DFT results

- ScZnAg<sub>2</sub> (P4mm, no. 99): vdW-DF2 formation energy -0.20 eV/atom
- Cu<sub>4</sub>HgO<sub>5</sub> (I4/m, no. 87): r2SCAN meta-GGA formation energy -0.44 eV/atom
- FeNi<sub>2</sub>HgN (P4/mmm, no. 123): SevenNet-l3i5 (machine-learned potential) formation energy 0.05 eV/atom
- Os<sub>2</sub>O<sub>5</sub> (C2/m, no. 12): MACE-MPA-0 (machine-learned potential) formation energy -1.03 eV/atom
- CaLaIr (I4mm, no. 107): MACE-MPA-0 (machine-learned potential) formation energy -0.42 eV/atom
- HfGeSi<sub>2</sub>O<sub>8</sub> (Immm, no. 71): WC formation energy -2.57 eV/atom
- ZrPtZn (Cmcm): DFT (PBEsol) formation energy -0.84 eV/atom
- Ti3MoCu2 (P4/mmm): PET-OMat-S (machine-learned potential) formation energy -0.10 eV/atom
- InAlPSb (R3m, no. 160): vdW-DF-cx (remark: doubtful: it includes the strain energy of another functional's geometry) formation energy -0.15 eV/atom
- Zr<sub>4</sub>GeSi (I422, no. 97): r2SCAN+rVV10 formation energy -0.84 eV/atom
- Mo<sub>6</sub>BGe<sub>2</sub> (P-31m, no. 162): MS-PBEl formation energy 0.24 eV/atom
- tetragonal LiYO<sub>2</sub>: mBEEF formation energy -3.21 eV/atom